Computed values

When a Zn atom (bonded to 4 O at 1.96 to 2.04 Å) in amorphous InGaZnO4 with a low mass density of 5.53 g cm⁻³ (pristine structure from quench run 4) is calculated with HSE06 on r2SCAN geometries (remark: such values missed their lab check; a learned potential made the glass), the ⁶⁷Zn NMR quadrupolar coupling parameter C_Q is -11.3 MHz.